| Formula | Space group | Case | Functional | WF [eV] |
|---|---|---|---|---|
| GaTi3N2 | P63/mmc | (10-12) surface | DFT (r2SCAN) | 3.44 |
| tetragonal Hg₃Ca₅ | I4/mcm | (102) surface | DFT (r2SCAN) | 2.96 |
| Fe2TiSi | Fm-3m | (110) surface, no spin | DFT (r2SCAN) | 4.42 |
| TiMo7 | P4/mmm | (113) surface | DFT (r2SCAN) | 4.23 |